compound  symmetry  system  theory  remark  result
Bi on Ta's site in amorphous Ir45Ta55  -  mean over sites  r2SCAN meta-GGA  a learned potential made the glass  net Bader charge of Bi -0.21 e; atomic volume of Bi from Bader analysis 19.8 Å^3; magnetic moment on Bi 0 Bohr magnetons; shortest interatomic distance from Bi 2.73 Å
Ti$_{3}$SiC$_{2}$  P6$_{3}$/mmc  vacancy-assisted Bi migration, Si-site substitutional–vacancy pair, vacancy also on the Si site  r2SCAN meta-GGA  -  Q$_{Bader}$(Bi), lowest-energy state -0.88 e; local magnetic moment on Bi in the most stable configuration 0 Bohr magnetons; defect-induced volume change upon relaxation, lowest-energy state 10.3 Å^3; minimum Bi-Ti distance in the ground state 2.71 Å; minimum Bi-Si distance in the ground state 3.10 Å